Simulation summary

Formula & Space group & Case & Functional & Remark & Ionization energy [eV] \\
\hline
trigonal AlInSb₂ & No. 156 & (112̄0) surface, 8.9 Å film & r2SCAN meta-GGA & - & 5.1 \\
rhombohedral BGaNP & No. 160 & (112̄0) surface, 6.4 Å film & DFT (PBE) & - & 5.3 \\
monoclinic Mg₃O₄Zn & No. 12 & (010) surface, 7.6 Å film & HSE06 hybrid DFT & - & 5.7 \\
monoclinic PtS₄Sn & No. 10 & isolated sheet, 2 layers & HSE06@PBE & - & 6.7 \\
diamond cubic elemental tin & - & (001) surface, 11.4 Å film, hydrogen-capped & DFT (PBEsol) & - & 4.8 \\
trigonal AlGaNP & No. 156 & (112̄0) surface, 7.0 Å film & r2SCAN meta-GGA & - & 5.6 \\
trigonal MgSe₂Zn & No. 156 & (112̄0) surface, 6.2 Å film & revPBE+D3 & - & 5.8 \\
rhombohedral dirhodium trisulfide & No. 167 & (0001) surface, 5.3 Å film & LAK & - & 5.2 \\
orthorhombic HfS₄Sn & No. 74 & (110) surface, 10.4 Å film & DFT (PBEsol) & - & 6.2 \\
cristobalite-like germanium(IV) selenide & No. 122 & (110) surface, 8.1 Å film & DFT-LDA & - & 6.2 \\
orthorhombic zirconium titanate & No. 18 & (010) surface, 12.8 Å film & PBE+U & - & 6.6 \\
Li3GaAl2O6 & C2/m & (100) surface, 8.7 Å film & PBE0@PBE & - & 6.8 \\
trigonal AlAs₂Ga₂P & No. 156 & (112̄0) surface, 5.9 Å film & HSE06@PBE & - & 5.6 \\
trigonal STeW & No. 164 & isolated sheet, 2 layers & DFT-LDA & - & 3.8 \\
rhombohedral sodium bismuth tetrafluoride & No. 166 & (112̄0) surface, 4.0 Å film & rSCAN & - & 7.1 \\
PbSnO2Cl2 & Pc & sheet, 1 layer & optB88-vdW & - & 7.1 \\
hexagonal boron nitride & No. 187 & isolated sheet, 4 layers & HSE06@PBE & doubtful & 6.7 \\
monoclinic Sb₂Se₅Sn₂ & No. 8 & (010) surface, 11.8 Å film & HSEsol & - & 5.3 \\
rhombohedral Ge₃Si & No. 160 & (112̄0) surface, 9.9 Å film, hydrogen-capped & DFT (PBEsol) & - & 4.4 \\
rhombohedral In₂SeTe & No. 160 & isolated sheet, 1 layer & HSE06@PBE & doubtful & 5.7 \\
indium monoiodide & - & slab model of the (001) surface, about 12 Å thick & DFT (PBEsol) & - & 5.1 \\
rhombohedral CdHgSTe & No. 160 & (112̄0) surface, 6.5 Å film & DFT (PBEsol) & - & 5.4 \\
rhombohedral AlGaN₂ & No. 166 & (112̄0) surface, 5.9 Å film & DFT (PBEsol) & - & 4.7 \\
monoclinic AlGaLi₂O₄ & No. 12 & (010) surface, 5.7 Å film & DFT (PBEsol) & - & 6.2 \\